First-principles data

| formula | symmetry | system | method | remark | result |
|---|---|---|---|---|---|
| monoclinic ZrO2 | P21/c | C on O's site next to N on O's site, charge 0, spin 1/2, on the O site with 4 Zr at a mean 2.21 Å and the O site with 3 Zr at a mean 2.09 Å, about C1 symmetry, nucleus: Zr with 5 O at 2.03 to 2.46 Å, 1 C at 2.13 Å and 1 N at 2.15 Å, 2.15 Å from the atom with the most spin | hybrid DFT (HSE06) | this charge is never the stable one | quadrupole coupling eQVzz/h of ⁹¹Zr -57.0 MHz; field-gradient asymmetry η 0.33; net spin on the atom (in its Voronoi cell) 0.013 electrons; net s spin on the atom (in its PAW sphere) -0.001 electrons; net d spin on the atom (in its PAW sphere) 0.006 electrons; net f spin on the atom (in its PAW sphere) 0.001 electrons |
| ZrSiO4 | I41/amd | vacancy of O next to a vacancy of Si, charge -3, spin 1/2, about Cs symmetry, nucleus: Zr with 7 O at 2.00 to 2.36 Å, 3.71 Å from the atom with the most spin | r2SCAN on HSE06 geometries | not checked against measurements; the sign means little, as η is near 1 | quadrupole coupling eQVzz/h of ⁹¹Zr -46.7 MHz |
| HfZrO4 | Pc | Y on Hf's site next to a vacancy of O, polar orthorhombic phase, Hf and Zr in alternate (001) planes, charge 0, spin 1/2, on the O site with 2 Hf and 1 Zr at a mean 2.11 Å, about C1 symmetry, nucleus: Zr with 6 O at 2.03 to 2.22 Å, with the most spin | PBEsol on HSE06 geometries | - | quadrupole coupling eQVzz/h of ⁹¹Zr -55.0 MHz; net spin on the atom (in its Voronoi cell) 0.257 electrons |
| α-aluminum oxide | - | defect pair of zinc at the aluminum position and zirconium at the aluminum position (Zn_{Al}–Zr_{Al}), charge +1, spin 1/2, about C1 symmetry, nucleus: Zr with 6 O at 1.96 to 2.19 Å, part of the defect, 4.28 Å from the atom with the most spin | r2SCAN on HSE06 geometries | - | quadrupole coupling eQVzz/h of ⁹¹Zr -32.8 MHz; net spin on the atom (in its Voronoi cell) -0.001 electrons |
| aluminum nitride (AlN) | - | defect pair of beryllium at the aluminum position and zirconium at the aluminum position (Be_{Al}–Zr_{Al}), charge +1, spin 1/2, about C1 symmetry, nucleus: Zr with 5 N at 2.02 to 2.90 Å, part of the defect, 3.79 Å from the atom with the most spin | r2SCAN on HSE06 geometries | the sign means little, as η is near 1 | quadrupole coupling eQVzz/h of ⁹¹Zr 16.6 MHz |
| monoclinic hafnia | P2_1/c | defect pair of strontium at the hafnium position and zirconium at the hafnium position (Sr_{Hf}–Zr_{Hf}), charge -1, spin 1/2, about C1 symmetry, nucleus: Zr with 7 O at 1.94 to 2.29 Å, part of the defect, 3.84 Å from the atom with the most spin | PBEsol on HSE06 geometries | - | quadrupole coupling eQVzz/h of ⁹¹Zr 36.6 MHz; net spin on the atom (in its Voronoi cell) 0.000 electrons |